Calculated properties

Compound	Symmetry	Method	Remark	Result
Pd4Pt2Si3	Amm2	LDA+SOC	-	N(E) within ~0.2 eV of E_F 0.202 states/eV per atom
rhombohedral MoReS2Se2	R3m	PBE+D3(BJ)	-	N(E) within ~0.2 eV of E_F 0.478 states/eV per atom
trigonal Hf3S2Se3Te	P3m1	TPSS	doubtful	N(E) within ~0.2 eV of E_F 0.134 states/eV per atom
rhombohedral HfMoC2	R3m	PBE	-	N(E) within ~0.2 eV of E_F 0.550 states/eV per atom; ⟨v_F⟩ 2.690 10⁵ m/s